Compound & Space group & Method & Result \\
\hline
tetragonal La$_2$ScPd$_2$ & P4/mbm & r2SCAN & electric field gradient (EFG) V$_{zz}$ at lanthanum nuclei -6.30 ×10²¹ V/m²; electric field gradient asymmetry η at the lanthanum nucleus 0.50; absolute value of the nuclear quadrupole coupling constant of lanthanum 31.4 MHz; highest La NQR frequency 6.55 MHz; electric field gradient (EFG) V$_{zz}$ at scandium nuclei 1.05 ×10²¹ V/m²; electric field gradient asymmetry η at the scandium nucleus 0.00 \\
tetragonal RbAuPo$_2$ & P4/mbm & r²SCAN+rVV10 & electric field gradient (EFG) V$_{zz}$ at rubidium nuclei 0.58 ×10²¹ V/m²; electric field gradient asymmetry η at the rubidium nucleus 0.00; absolute value of the nuclear quadrupole coupling constant of rubidium 1.87 MHz; highest Rb NQR frequency 0.935 MHz; electric field gradient (EFG) V$_{zz}$ at polonium nuclei -124 ×10²¹ V/m²; electric field gradient asymmetry η at the polonium nucleus 0.15 \\